Simulation summary

formula, space group, case, functional, result
YCd2, "P6/mmm, hexagonal", "ε_biax = +4.5% in the (11-20) plane, all other strains zero", PBE, mean nearest-neighbour distance 3.062 angstrom; d_min(Y–first shell) 3.406 angstrom; longest center-to-vertex distance in the Y coordination polyhedron 3.656 angstrom
Al2PSb, "P4/mmm, tetragonal", under an applied pressure of 1.5 GPa, PBEsol, volume per atom 19.4 Å^3/atom
ZrNbN2, P-3m1, -, PET-OMAD-S (machine-learned potential), Voigt–Reuss–Hill shear modulus 129.7 GPa; polycrystalline Young's modulus (Hill) 334.8 GPa; maximum phonon frequency at Γ (simulation cell) 555.3 1/cm; configurational energy (P3m1 ordering taken as zero) 1.394 meV/atom; isotropic Poisson ratio (VRH) 0.290; vL (polycrystal) 7.444 km/s
Ti2TaNbN4, P2/m, -, PET-MAD-S 1.6 (machine-learned potential), lowest Γ-point phonon frequency excluding acoustic modes (imaginary reported as negative) -226.6 1/cm